First-principles data

When Sc replacing Hf (Sc_Hf) in zircon-type hafnium orthosilicate (charge -1, atom: Hf with 8 O at 2.07 to 2.29 Å, 3.6 Å from the defect) is calculated with r²SCAN ΔSCF (remark: such values missed their lab check, which had only other elements; the frozen core may make Hf's shifts 10 to 20% too large), the binding-energy shift of the Hf 4f photoemission peak from its position in the defect-free material is -0.36 eV, the initial-state Hf 4f binding-energy shift with respect to the pristine crystal is -0.37 eV and the final-state term of the Hf 4f CLS (referenced to the defect-free bulk) is 0.01 eV.